DFT results

compound	case	method	remark	result
an O vacancy near the interface of HfO2 on GaAs(110)	5.4 Å into the amorphous HfO2 from interface 1, the upper (110) face of GaAs against HfO2, at a site bonded to 3 Hf	HSE06	one site in one model; a metastable level; the glass itself may hold the carrier; this method missed its lab check	thermodynamic charge transition level ε(+1/0) referenced to the GaAs valence band maximum 1.06 eV; depth of the (+1/0) level below the GaAs conduction band minimum 0.19 eV; defect level (+1/0) above E_V of a-HfO2 4.46 eV; CTL (+1/0) depth below the a-HfO2 CBM 1.09 eV
As vacancy with extra F near the As-terminated GaAs(001)/Al2O3 interface	0.7 Å into the GaAs from interface 1, the upper As-terminated (001) face of GaAs against Al2O3	HSE06	one site in one model; one charge is only metastable; its depth differs with its charge; this method missed its lab check	thermodynamic charge transition level ε(+2/0) referenced to the GaAs valence band maximum -0.20 eV; thermodynamic charge transition level ε(+1/0) referenced to the GaAs valence band maximum -0.98 eV